HSE06 run on YCo2Ge2 (space group I4/mmm), (100) surface, 7.8 Å film (remark: doubtful: it includes the strain energy of another functional's geometry) finished: surface energy γ = 2.09 J m-2
PBEsol run on Ti6C2N (space group P42/mnm), (100) surface, slab thickness = 9.9 Å finished: surface energy γ = 2.99 J m-2
PBEsol run on CdSbO2Cl (space group P21/m), (110) surface, 9.9 Å film finished: surface energy γ = 0.40 J m-2
HSEsol run on CoNi2Se4 (space group C2/m), (001) surface, slab thickness = 10.6 Å (remark: doubtful: it includes the strain energy of another functional's geometry) finished: surface energy γ = 1.00 J m-2
PET-MAD-S 1.6 (machine-learned potential) run on PdAuSnBi (space group P3m1), (11-20) surface, slab thickness = 6.4 Å finished: surface energy γ = 0.71 J m-2
SevenNet-l3i5 (machine-learned potential) run on alpha-ZrSi (space group Pnma), (110) surface, slab thickness = 6.6 Å finished: surface energy γ = 1.81 J m-2
HSE06 run on CaPt6B2 (space group P6/mmm), (10-11) surface, slab thickness = 7.2 Å (remark: doubtful: it includes the strain energy of another functional's geometry) finished: surface energy γ = 1.74 J m-2
r2SCAN run on TlCoCl3 (space group P63/mmc), (10-10) surface, slab thickness = 5.9 Å (remark: doubtful: the reference from which the result counts may be unsound) finished: surface energy γ = 0.07 J m-2
SCAN+rVV10 run on ScSbTe (space group I4/mmm), (100) surface, slab thickness = 10.3 Å (remark: doubtful: it includes the strain energy of another functional's geometry) finished: surface energy γ = 0.85 J m-2
r2SCAN run on CsHgBrI2 (space group P21/m), (010) surface, 10.1 Å film finished: surface energy γ = 0.08 J m-2
PET-OMAD-S (machine-learned potential) run on Zr2TiSi2 (space group P4/mbm), (100) surface, slab thickness = 10.2 Å finished: surface energy γ = 2.35 J m-2
PBEsol run on ScRu2Bi (space group Fm-3m), (110) surface, 6.8 Å film finished: surface energy γ = 1.73 J m-2
SG4 run on La6Co2Pd (space group P-31m), (11-20) surface, slab thickness = 13.9 Å (remark: doubtful: it includes the strain energy of another functional's geometry) finished: surface energy γ = 0.92 J m-2
LDA run on Y2SiSe (space group R-3m), (11-20) surface, slab thickness = 10.1 Å (remark: doubtful: it includes the strain energy of another functional's geometry) finished: surface energy γ = 1.52 J m-2
rev-vdW-DF2 run on CuAl2AsSe2 (space group I-4m2), (100) surface, slab thickness = 9.9 Å (remark: doubtful: it includes the strain energy of another functional's geometry) finished: surface energy γ = 0.72 J m-2
LDA run on NiCu4Al2 (space group Cm), (010) surface, slab thickness = 7.1 Å (remark: doubtful: it includes the strain energy of another functional's geometry) finished: surface energy γ = 1.98 J m-2